Simulation summary

- thermal ALD of Rh on Rh(111) from Rh(acac)(cod), then HI, then H2, doses: 10 Pa for 2 s then 100 Pa for 10 s then 100 Pa for 10 s, with 5 s purges, acac: acetylacetonate, cod: 1,5-cyclooctadiene: a mean-field microkinetic model on r²SCAN+rVV10//rev-vdW-DF2 (worse than guessing on published processes) (remark: this model missed its lab check; the model has no sink for the precursor's carbon, so any that stays limits growth; the slab's lower magnetic state isn't used; no growth of Rh; that may be false, as this functional puts deposition too far uphill) net Rh deposition per ALD cycle at 100 °C 0.00 atoms/nm², net Rh deposition per ALD cycle at 200 °C 0.00 atoms/nm²